| Compound | System | Theory | Remark | Result |
|---|---|---|---|---|
| Ir(211): cyclo[CH2CH2CH2CH2CH2CH2]* → cyclo[CH2CH2CH2CH2CH2CH]* + H* | - | harmonic transition-state theory on r2SCAN+rVV10//rev-vdW-DF2 | the same calculation in rev-vdW-DF2 missed its lab check on barriers | log10 of the forward rate constant in s⁻¹ at 200 °C 10.8; log10 of the forward rate constant in s⁻¹ at 300 °C 11.2; log10 of the forward rate constant in s⁻¹ at 400 °C 11.4; log10 of the reverse rate constant in s⁻¹ at 300 °C, per site at unit coverages 3.8; log10 of the reaction probability per incident gas molecule at 300 °C 0.0 |
| the reaction CH2NH* → CH2N* + H* on Ru(0001) | - | harmonic transition-state theory on RPBE//rev-vdW-DF2 | - | log10 of the forward rate constant in s⁻¹ at 200 °C 6.2; log10 of the forward rate constant in s⁻¹ at 300 °C 7.4; log10 of the forward rate constant in s⁻¹ at 400 °C 8.3; log10 of the reverse rate constant in s⁻¹ at 300 °C, per site at unit coverages 1.2; log10 of the reaction probability per incident gas molecule at 300 °C -1.5 |
| splitting of an adsorbed N2 molecule into 2 N adatoms on Rh(111) | - | harmonic transition-state theory on RPBE//rev-vdW-DF2 | - | log10 of the forward rate constant in s⁻¹ at 200 °C -14.7; log10 of the forward rate constant in s⁻¹ at 300 °C -10.0; log10 of the forward rate constant in s⁻¹ at 400 °C -6.7; log10 of the reverse rate constant in s⁻¹ at 300 °C, per site at unit coverages -7.5; log10 of the reaction probability per incident gas molecule at 300 °C -23.9 |
| the reaction Mo(PhEt)2* + O* → Mo(cyclo[C(CHCH3)CHCHCHCHCH])(PhEt)* + OH* on Mo(110) precovered with 4.6 O per nm² | 1.75 nm² cell, PhEt: ethylbenzene | harmonic transition-state theory on optB88-vdW//rev-vdW-DF2 | the same calculation in rev-vdW-DF2 missed its lab check on clean surfaces' barriers; may be too fast, as any rise to the separated fragments isn't counted | log10(kf/s⁻¹) at 200 °C, per site at unit coverages -3.7; log10(kf/s⁻¹) at 300 °C, per site at unit coverages -0.9; log10(kf/s⁻¹) at 400 °C, per site at unit coverages 1.2 |
| the reaction Al(N(CH3)2)(EtCp)* → Al(N(CH3)2)* + (EtCp)* on Al-terminated RuAl(100) | - | harmonic transition-state theory on RPBE//rev-vdW-DF2 | - | log10 of the forward rate constant in s⁻¹ at 200 °C 5.6; log10 of the forward rate constant in s⁻¹ at 300 °C 6.8; log10 of the forward rate constant in s⁻¹ at 400 °C 7.7; log10 of the reverse rate constant in s⁻¹ at 300 °C, per site at unit coverages 6.2 |
| decomposition CH2C* → CHC* + H* over Ni-terminated δ-Ni2Si(100), indexed with b < a < c | - | harmonic transition-state theory on rev-vdW-DF2 | this method missed its lab check on barriers | log10 of the forward rate constant in s⁻¹ at 200 °C 2.7; log10 of the forward rate constant in s⁻¹ at 300 °C 4.7; log10 of the forward rate constant in s⁻¹ at 400 °C 6.1; log10 of the reverse rate constant in s⁻¹ at 300 °C, per site at unit coverages 8.2 |
| decomposition of adsorbed H2O to adsorbed OH and adsorbed H on silicon-terminated CoSi2(111) with 16.1 preadsorbed silicon atoms per square nanometer | slab cell with a surface area of 1.12 nm² | harmonic transition-state theory on RPBE//rev-vdW-DF2 | - | log10 of the forward rate constant in s⁻¹ at 200 °C 6.6; log10 of the forward rate constant in s⁻¹ at 300 °C 7.2; log10 of the forward rate constant in s⁻¹ at 400 °C 7.7; log10 of the reverse rate constant in s⁻¹ at 300 °C, per site at unit coverages -1.4; log10 of the reaction probability per incident gas molecule at 300 °C -7.2 |
| IrI2* → IrI* + I* step on the Si-terminated IrSi(011) slab (axes b < a < c) | - | harmonic transition-state theory on rev-vdW-DF2 | this method missed its lab check on barriers | log10 of the forward rate constant in s⁻¹ at 200 °C 9.2; log10 of the forward rate constant in s⁻¹ at 300 °C 9.8; log10 of the forward rate constant in s⁻¹ at 400 °C 10.1; log10 of the reverse rate constant in s⁻¹ at 300 °C, per site at unit coverages 10.9 |